r2SCAN gives a Ga atom (bonded to 5 O at 1.83 to 2.05 Å) in amorphous In-Ga oxide (In:Ga = 2:1) (defect-free, quenched sample 1) (remark: such values missed their lab check; a learned potential made the glass; the sign means little, as η is near 1) a quadrupole coupling C_Q of ⁷¹Ga of 13.1 MHz and a field-gradient asymmetry η of 0.90.

r²SCAN+rVV10 predicts that Zn/Ta co-substituted GaN in the layered hexagonal phase, kept flat, with cation-site fractions of 8.33% and 4.17%, respectively (zero stress, one Ga42Zn4Ta2N48 special quasirandom structure (SQS)) has an effective coordination number of N of 3.5 and a mean bond length of N of 1.945 Å.